crystal	system	method	remark	lower limit of log10 of the uptake-rate ratio Cu(111)/SiO2 at 150 °C	lower limit of log10 of the uptake-rate ratio Cu(111)/SiO2 at 250 °C	lower limit of log10 of the uptake-rate ratio Cu(111)/SiO2 at 350 °C	upper limit of log10 of the uptake rate on Cu(111) over that on SiO2 at 150 °C	upper limit of log10 of the uptake rate on Cu(111) over that on SiO2 at 250 °C	upper limit of log10 of the uptake rate on Cu(111) over that on SiO2 at 350 °C
Cu(111) (clean) vs. a-SiO2 (4.1 OH nm⁻²)	initial uptake of RuO4 after the inhibitor pyrrole (100 Pa; a layer with a one-molecule gap in each cell wherever it stays), gas-phase precursor at a pressure of 10 Pa	transition-state theory on rev-vdW-DF2//r²SCAN+rVV10 (no better than guessing on published processes)	this method missed its lab check on sticking probabilities; first steps on ideal surfaces, not a film's selectivity; one patch of a glass that a learned potential made; the limits are for a further step that takes 1 s or no time; the slab has a lower form; this approach missed its lab check on selectivity; uptake on Cu(111) is rough; uptake on SiO2 is rough	12.2	10.7	9.6	24.7	23.1	21.9